Simulation summary

At the DFT-r2SCAN level, monoclinic Sr3VCrO6 (space group C2/c, no. 15) shows a magnetization M of 0.1 μB per atom.

According to DFT-r2SCAN, tetragonal zinc oxide (space group P4/nmm, no. 129) (remark: doubtful) has an average DOS within approximately ±0.2 eV of the Fermi level of 0.022 states/eV per atom.

According to DFT-r2SCAN, trigonal YScAl2O6 (space group P-3m1, no. 164) (-1.2% (10-10) biaxial strain) has a strain-induced change in total energy of 3.342 meV per atom and a mean in-plane stress σ∥ (positive = tensile) of -3.926 GPa.

According to DFT-PBE, monoclinic In3Al3As2Sb4 (space group Cm, no. 8) (uniaxial [001] strain of +1.5%) has a strain-induced change in total energy of 1.418 meV per atom and a uniaxial normal stress (compression negative) of 0.977 GPa.